DFT results

We ran r2SCAN meta-GGA on Ta2MoRh (Fm-3m, #225) and found that its L* is 81, its CIELAB a* is -2, its CIELAB b* is -6 and its chroma (C*ab) is 6.